Computed values

Q: What does LDA give for BaCuSn (space group No. 194)?
A: The mean density of states in a window of roughly ±0.2 eV centred on E_F is 0.795 states/eV per atom.

Q: What does PBEsol give for MoP2 (space group No. 12) (-1.5% equibiaxial strain in (001))?
A: The mean density of states in a window of roughly ±0.2 eV centred on E_F is 0.204 states/eV per atom, the strain energy per atom is 7.849 meV/atom and the average of the two in-plane principal stresses (tension taken as positive) is -6.086 GPa.

Task: estimate the PBEsol result for Mg2Ni4AsP3 (space group No. 38) (sheared by +1.8% between the [100] and [001] axes).
Answer: mean density of states in a window of roughly ±0.2 eV centred on E_F 0.427 states/eV per atom, strain energy per atom 0.423 meV/atom and shear component of the stress tensor 0.560 GPa

Task: estimate the HSE06 result for MgAg3B (space group P63/mmc).
Answer: mean density of states in a window of roughly ±0.2 eV centred on E_F 0.122 states/eV per atom